NiPt<sub>4</sub>Zn<sub>3</sub> (No. 139) by DFT-r2SCAN (remark: the magnetic order is undecided) -> magnetization M 0.00 μ_B/atom